Q: What does PBE give for cubic LiTaCoGa (F4̄3m, #216)?
A: The density is 9.45 g/cm³, the cohesive energy is 4.42 eV/atom and the states at Fermi level is 0.23 per eV per atom.

Task: estimate the r²SCAN result for TiV2O7 (P63/mmc).
Answer: density 2.42 g/cm³, energy above competing phases -22 meV/atom and cohesive energy 6.14 eV/atom